Computed values

According to ωB97M(2) with measured sublimation enthalpies, the reaction W((CH3)3CN)2(N(CH3)2)2(g) + CH3OH(g) → W(s) + HN(CH3)2(g) + CH3NCH2(g) + 2 CH3CN(g) + CO(g) + 4 CH4(g) (remark: the same calculation in ωB97M-V missed its lab check) has a ΔH_rxn(298 K) of 2.40 eV.